First-principles data

## m-HfO2, Li_{i}-N_{O} complex, O site (4 × Hf, 2.14–2.25 Å), q = 0
r2SCAN results
remark: such values missed their lab check, which had only other elements; the frozen core may make Hf's shifts 10 to 20% too large
initial-state Hf 4f binding-energy shift from the perfect crystal (one atom 2.0 Å from the defect's centre): -0.30 eV
initial-state Hf 4f binding-energy shift from the perfect crystal (one atom 2.3 Å from the defect's centre): -0.17 eV
initial-state Hf 4f binding-energy shift from the perfect crystal (one atom 2.6 Å from the defect's centre): -0.28 eV
initial-state Hf 4f binding-energy shift from the perfect crystal (one atom 3.2 Å from the defect's centre): -0.21 eV
initial-state Hf 4f binding-energy shift from the perfect crystal (one atom 3.5 Å from the defect's centre): 0.11 eV